B3LYP-D4/C-PCM run on Si–C bond-breaking reaction of SiF3-C(SiH3)3 (a cluster modeling SiC or SiCO) with F⁻ in water, associative pathway, 3 additional explicit waters, etchant concentration 1 mol/L (remark: this method missed its lab check; rough, as its top isn't a saddle) finished: Gibbs energy rise at 25 °C (between the two points that set ωB97M-V's barrier) = 107.5 kJ/mol
B3LYP-D4/C-PCM run on the aqueous cleavage of the B-O bond of B(OH)2-OSi(OH)3 (a cluster model of borosilicate glass) by H3PO4, 1 further explicit water, etchant at 1 mol/L, associative path (remark: this method missed its lab check) finished: Gibbs energy rise at 25 °C (between the two points that set ωB97M-V's barrier) = 39.2 kJ/mol
B3LYP-D4/C-PCM run on the aqueous cleavage of the Si-Si bond of Si(OSiH3)(SiH3)2-SiH3 (a cluster model of silicon under its native oxide) by HF2⁻, 3 further explicit waters, etchant at 1 mol/L, associative path (remark: this method missed its lab check) finished: Gibbs energy rise at 25 °C (between the two points that set ωB97M-V's barrier) = 102.9 kJ/mol
B3LYP-D4/C-PCM run on acid hydrolysis of the Si–O bond in the SiO2 cluster model Si(OH)2F-OSi(OH)3 by aqueous H3O⁺, associative pathway, 2 additional explicit waters, etchant concentration 1 mol/L (remark: this method missed its lab check; probably too high, as the hydronium must stay beside the bond) finished: Gibbs energy rise at 25 °C (between the two points that set ωB97M-V's barrier) = 89.8 kJ/mol
B3LYP-D4/C-PCM run on aqueous oxidation of the Si-Ge bond of SiH2-Ge on an edge of a ten-atom cage cut from silicon and capped with H, as on a (100) face, with Si elsewhere (a cluster model of SiGe) by peracetic acid, etchant conc. 1 M, single-step oxidation, 3 added explicit H₂O (remark: this method missed its lab check; a structure keeps a stray imaginary mode; ωB97M-V's barriers for Ge and SiGe are far above those from measured etch rates) finished: Gibbs energy rise at 25 °C (between the two points that set ωB97M-V's barrier) = 108.1 kJ/mol
B3LYP-D4/C-PCM run on cleavage of the Al–P bond by HF in water for the AlCl2(H2O)-PH2 cluster model of AlP, explicit solvation by 3 further H2O, 1 mol dm⁻³ etchant, mechanism in which the metal first coordinates the new ligand (remark: this method missed its lab check; the metal has fewer neighbors than in many solids, so may react far more easily than its film; the metal may hold too few waters; ωB97M-V's barriers on metals are below measured ones) finished: Gibbs energy rise at 25 °C (between the two points that set ωB97M-V's barrier) = 50.8 kJ/mol
B3LYP-D4/C-PCM run on Si-O bond breaking by HF2⁻ in the water-solvated Si(CH3)(OH)2-OSiH3 cluster model of a low-permittivity organosilicate, associative pathway, 2 additional explicit waters, etchant concentration 1 mol/L (remark: this method missed its lab check) finished: Gibbs energy rise at 25 °C (between the two points that set ωB97M-V's barrier) = 65.6 kJ/mol
B3LYP-D4/C-PCM run on the aqueous cleavage of the Si-Ge bond of Si(GeH3)(OH)2-GeH3 (a cluster model of SiGe) by OH⁻, 6 further explicit waters, etchant at 1 mol/L, associative path (remark: this method missed its lab check; ωB97M-V's barriers for Ge and SiGe are far above those from measured etch rates) finished: Gibbs energy rise at 25 °C (between the two points that set ωB97M-V's barrier) = 68.4 kJ/mol